## CH$_{3}$C(CH)C(CH$_{2}$)CH$_{3}$ on Ru(10$\bar{1}$1)
rev-vdW-DF2 results
d(C_ads–Ru_surf), shortest: 2.04 Å
d(H_ads–Ru_surf), shortest: 1.98 Å
longest carbon-hydrogen bond length in the adsorbate: 1.15 Å
length of the longest C-C bond within the adsorbed species: 1.51 Å